First-principles data

We ran DFT (r2SCAN) on RuAl (CsCl prototype), Σ5 (310)[001] symmetric tilt GB, Mg on Al site (substituting for Al 0.9 Å from the boundary plane, one solute atom per 0.84 nm²) (remark: not checked against measurements) and found that its solute segregation energy, referenced to a substitutional site in bulk RuAl (negative values favour segregation) is -0.32 eV.